First-principles data

Formula & Symmetry & System & Theory & Density of states N(E) averaged over approximately E$_{F}$ ± 0.2 eV [states/eV per atom] & ⟨v$_{F}$⟩ [10⁵ m/s] \\
\hline
orthorhombic AgPdRhTi & Pmmm & lattice fixed to that of ZrRhPdAg & GGA-PBEsol & 0.394 & 2.592 \\